We ran r2SCAN+SOC on tetragonal Au1 Cu1 Mn1 Rh1 [#119] and found that its orbital magnetic moment of manganese with spins along c is 0.015 μ_B, its orbital magnetic moment of rhodium with spins along c is -0.021 μ_B, its local orbital moment on Mn for spin quantisation along the a axis is 0.011 μ_B and its local orbital moment on Rh for spin quantisation along the a axis is 0.005 μ_B.